Simulation summary

With r²SCAN, we obtain for cubic CaSiO3 perovskite (space group Pm-3m) (+4.5% biaxial strain in the (110) plane, other dimensions held) an average nearest-neighbor distance of 1.974 Å, a shortest O–neighbor distance in the first coordination shell of 1.826 Å and a longest O–neighbour distance in the first coordination sphere of 1.866 Å.
With r²SCAN, we obtain for Rh1 V4 (space group I4/m, no. 87) (constrained to the Ta4Rh lattice) an average nearest-neighbor distance of 2.767 Å and a ⟨d⟩ from the V site to its 8 NNs of 2.803 Å.
Calculations on Al1 Cu1 Ga1 Ti1 (space group Pmmm, no. 47) (constrained to the HfCuGaAl lattice) with r²SCAN yield an average nearest-neighbor distance of 2.781 Å and a ⟨d⟩ from the Ti site to its 12 NNs of 2.811 Å.
With HSE06, we obtain for Cu3 Se3 Te1 V1 (space group R3m, no. 160) (constrained to the Cu3VS3Te lattice) an average nearest-neighbor distance of 2.359 Å and a ⟨d⟩ from the Se site to its 4 NNs of 2.355 Å.
Calculations on Ca1 Cu2 Sc1 Si2 (space group P-3m1, no. 164) (constrained to the CaScCu2Ge2 lattice) with r²SCAN yield an average nearest-neighbor distance of 2.621 Å and a ⟨d⟩ from the Si site to its 3 NNs of 2.435 Å.
With r²SCAN, we obtain for Al1 As3 In2 (space group Imm2, no. 44) (constrained to the In2AlP3 lattice) an average nearest-neighbor distance of 2.434 Å and a ⟨d⟩ from the As site to its 4 NNs of 2.495 Å.
Calculations on Al3 Ga1 P2 Sb2 (space group R3m, no. 160) (shear strain of +3.6% between the [11-20] and [1-100] directions) with r²SCAN yield an average nearest-neighbor distance of 2.459 Å, a shortest P–neighbor distance in the first coordination shell of 2.368 Å and a longest P–neighbour distance in the first coordination sphere of 2.507 Å.
With r²SCAN, we obtain for Ba1 Bi2 O6 (space group P-31m, no. 162) (constrained to the SrBi2O6 lattice) an average nearest-neighbor distance of 2.152 Å and a ⟨d⟩ from the Ba site to its 6 NNs of 2.621 Å.
Calculations on Al2 As1 Bi2 In1 (space group P3m1, no. 156) (constrained to the InAl2AsSb2 lattice) with r²SCAN yield an average nearest-neighbor distance of 2.627 Å and a ⟨d⟩ from the Bi site to its 4 NNs of 2.714 Å.
Calculations on As1 Ca1 Sn2 (space group P4/mmm, no. 123) (constrained to the CaSn2Sb lattice) with r²SCAN yield an average nearest-neighbor distance of 3.281 Å and a ⟨d⟩ from the As site to its 12 NNs of 3.374 Å.
With r²SCAN, we obtain for GeSe2 (space group Pa-3) (on the lattice of PbSe2) an average nearest-neighbor distance of 2.622 Å and a ⟨d⟩ from the Ge site to its 6 NNs of 3.082 Å.
With r²SCAN, we obtain for Hf1 Li2 Zr1 (space group P4mm, no. 99) (constrained to the HfZrAg2 lattice) an average nearest-neighbor distance of 2.883 Å and a ⟨d⟩ from the Li site to its 14 NNs of 3.105 Å.
With r²SCAN, we obtain for Cu2 Mg1 S1 Se3 Sn1 (space group Cm, no. 8) (constrained to the Cu2CdSnSSe3 lattice) an average nearest-neighbor distance of 2.402 Å and a ⟨d⟩ from the Mg site to its 4 NNs of 2.576 Å.
Calculations on PbTe2 (space group I4/mcm) (+4.5% shear strain between [110] and [001]) with r²SCAN yield an average nearest-neighbor distance of 2.961 Å, a shortest Pb–neighbor distance in the first coordination shell of 3.328 Å and a longest Pb–neighbour distance in the first coordination sphere of 3.484 Å.
With PBEsol, we obtain for Ta9Sn2Pb (space group C2/m) (-3.6% biaxial strain in the (100) plane, other dimensions held) an average nearest-neighbor distance of 2.781 Å, a shortest Pb–neighbor distance in the first coordination shell of 2.837 Å and a longest Pb–neighbour distance in the first coordination sphere of 3.093 Å.
Calculations on SnGe3Si6 (space group Imm2) (+3% biaxial strain in the (100) plane, other dimensions held) with r²SCAN yield an average nearest-neighbor distance of 2.453 Å, a shortest Ge–neighbor distance in the first coordination shell of 2.439 Å and a longest Ge–neighbour distance in the first coordination sphere of 2.639 Å.
With r²SCAN, we obtain for ZrPd2O6 (space group P-31m) (+1% uniaxial strain along [1-100], other dimensions held) an average nearest-neighbor distance of 2.007 Å, a shortest Pd–neighbor distance in the first coordination shell of 1.993 Å and a longest Pd–neighbour distance in the first coordination sphere of 1.996 Å.
With r²SCAN, we obtain for Hg1 Se8 Zn7 (space group P3m1, no. 156) (constrained to the HgZn7S8 lattice) an average nearest-neighbor distance of 2.345 Å and a ⟨d⟩ from the Se site to its 4 NNs of 2.365 Å.
Calculations on Al2 As3 Ga2 P1 (space group Fmm2, no. 42) ((001)-plane biaxial strain: +1.5%, cell clamped out of plane) with r²SCAN yield an average nearest-neighbor distance of 2.431 Å, a shortest P–neighbor distance in the first coordination shell of 2.403 Å and a longest P–neighbour distance in the first coordination sphere of 2.408 Å.
Calculations on C4 Mo1 W4 (space group I4/m, no. 87) (constrained to the Ta4MoC4 lattice) with r²SCAN yield an average nearest-neighbor distance of 2.115 Å and a ⟨d⟩ from the W site to its 5 NNs of 2.185 Å.
With r²SCAN, we obtain for Co1 Pt1 W1 (space group Imm2, no. 44) (uniaxial strain ∥ [010]: +2%, transverse dimensions constant) an average nearest-neighbor distance of 2.634 Å, a shortest Pt–neighbor distance in the first coordination shell of 2.641 Å and a longest Pt–neighbour distance in the first coordination sphere of 2.737 Å.
With r²SCAN, we obtain for Mo1 Pd3 (space group R-3m, no. 166) (shear strain of +2.25% between the [1-100] and [11-20] directions) an average nearest-neighbor distance of 2.728 Å, a shortest Pd–neighbor distance in the first coordination shell of 2.725 Å and a longest Pd–neighbour distance in the first coordination sphere of 2.827 Å.
With HSE06+D3, we obtain for Br1 Cl2 In1 (space group C2/m, no. 12) (shear strain of +1.5% between the [010] and [001] directions) an average nearest-neighbor distance of 2.569 Å, a shortest Cl–neighbor distance in the first coordination shell of 2.536 Å and a longest Cl–neighbour distance in the first coordination sphere of 2.541 Å.
Calculations on CdSn4O5 (space group I-4m2) (on the lattice of CdZn4O5) with PBEsol yield an average nearest-neighbor distance of 1.997 Å and a ⟨d⟩ from the Sn site to its 4 NNs of 2.011 Å.
Calculations on Ba1 Na2 Y1 (space group P4/mmm, no. 123) (constrained to the BaCa2Y lattice) with r²SCAN yield an average nearest-neighbor distance of 3.779 Å and a ⟨d⟩ from the Na site to its 13 NNs of 4.022 Å.
Calculations on Ag4 Au3 Bi4 Cu1 (space group I-42m, no. 121) (constrained to the Ag4CuAu3Sb4 lattice) with PBEsol yield an average nearest-neighbor distance of 2.744 Å and a ⟨d⟩ from the Bi site to its 9 NNs of 2.976 Å.
With r²SCAN, we obtain for B2 Se1 Sn1 V4 (space group P-6m2, no. 187) (constrained to the V4SnC2Se lattice) an average nearest-neighbor distance of 2.241 Å and a ⟨d⟩ from the B site to its 6 NNs of 2.110 Å.
Calculations on Ca2 La1 O6 Ta1 (space group C2/m, no. 12) (shear strain of +1.12% between the [100] and [010] directions) with r²SCAN yield an average nearest-neighbor distance of 2.101 Å, a shortest Ca–neighbor distance in the first coordination shell of 2.336 Å and a longest Ca–neighbour distance in the first coordination sphere of 2.423 Å.
With r²SCAN, we obtain for Cu2 Ga1 Zr1 (space group Fm-3m, no. 225) (uniaxial strain ∥ [111]: -2.25%, transverse dimensions constant) an average nearest-neighbor distance of 2.603 Å, a shortest Zr–neighbor distance in the first coordination shell of 2.642 Å and a longest Zr–neighbour distance in the first coordination sphere of 2.661 Å.
Calculations on NiCu2 (space group I4/mmm) (on the lattice of NiAu2) with r²SCAN yield an average nearest-neighbor distance of 2.612 Å and a ⟨d⟩ from the Cu site to its 12 NNs of 2.831 Å.
With r²SCAN, we obtain for H4 Pd1 Sr2 (space group I4/mmm, no. 139) (constrained to the Ba2PdH4 lattice) an average nearest-neighbor distance of 2.158 Å and a ⟨d⟩ from the Sr site to its 8 NNs of 2.736 Å.
With r²SCAN, we obtain for W2Ru (space group P4/mmm) (on the lattice of Ta2Ru) an average nearest-neighbor distance of 2.733 Å and a ⟨d⟩ from the W site to its 8 NNs of 2.775 Å.